DFT results

Task: estimate the r²SCAN+rVV10 result for Au(111) with a ZrW2(111) overlayer.
Answer: interfacial work of separation 4.35 J/m2, smallest cross-interface atomic separation 2.65 angstrom and ΔΦ (ZrW2 relative to Au) 0.0290 eV